First-principles data

r2SCAN gives ScRhGe (P-62m) (-0.8% uniaxial strain along [11-20]) a calculated band-gap energy of 0.00 eV.

OFR2 gives CaFeAgSi2 (I-4m2, tetragonal) (remark: not the ground state; doubtful: it includes the strain energy of another functional's geometry) a ΔE_f of -0.26 eV per atom.